(C6H10N2)Br2 (P-1); r2SCAN+rVV10 shifted to the HSE06 gap; static refractive index n(0) 1.80; clamped-ion dielectric permittivity ε(∞) 3.25; index of refraction at 589 nm 1.84; double refraction at long wavelengths 0.242; Δn at 589 nm 0.268; Abbe's number 28